First-principles data

We ran r2SCAN ΔSCF on r2SCAN+rVV10 geometries on an I atom (in HI2OTi; bonded to Ti; accepting an H bond from O; one of 2 alike) of the adsorbed product of the step O-TiI3* + H2O → O-TiI2(OH)* + HI (earlier: TiI4 binds at O-H and loses I as HI) on hydroxylated anatase TiO₂(001) surface (4.7 terminal OH/nm²) (coverage 0.78 per nm²) (remark: not checked against measurements; the real surface's full reconstruction is left out; the product may have lower forms) and found that its core-level I 3d5/2 binding-energy shift (relative to I bonded to Ti in gaseous titanium tetraiodide) is -1.61 eV, its initial-state part of the I 3d5/2 shift (relative to I bonded to Ti in gaseous titanium tetraiodide) is -0.74 eV and its final-state (screening) part of the I 3d5/2 shift (relative to I bonded to Ti in gaseous titanium tetraiodide) is -0.87 eV.

We ran PBEsol on HSE06 geometries on a S–N defect pair (S_O–N_O) in ZnO (charge 0, spin 1/2, about Cs symmetry, nucleus: Zn with 3 O at 1.96 to 1.99 Å and 1 N at 1.97 Å, 1.97 Å from the atom with the most spin, mean of 2 alike) (remark: the isotropic part lacks core polarization) and found that its ⁶⁷Zn Fermi contact parameter a is -3.22 MHz and its axial hyperfine parameter b(⁶⁷Zn) (where A∥ = a + 2b) is 4.72 MHz.

When atomic N adsorbed on bare Nb(110) (coverage 0.81 per nm²) is calculated with r2SCAN+rVV10, the Bader charge on the adsorbate (net, positive for electron loss) is -1.65 e, the ΔΦ_ads is -0.04 eV and the adsorbate spin magnetic moment from Hirshfeld partitioning (absolute value) is 0.00 Bohr magnetons.

When cleavage through a sheet of Rh on Cu sites in the (100) plane of Cu (space group Fm-3m) (3.92 Rh per nm² or 1 per 4 primitive cells of the plane, neutral cell, cut between atomic planes 1.79 Å apart) is calculated with RPBE on rescaled r2SCAN geometries (remark: the same calculation in r2SCAN missed its lab check), the change in relaxed ideal work of fracture per Rh atom (energy at the new surface minus that in the bulk, negative if embrittling) is 0.42 eV and the relative change in relaxed work of separation with respect to the pure crystal is 10.0 %.